Calculated properties

Te (space group I422) by r2SCAN+rVV10 => magnetic moment per atom 0.00 μ_B/atom
Cs2LiO4V (space group No. 36) by r2SCAN+rVV10 => magnetic moment per atom 0.00 μ_B/atom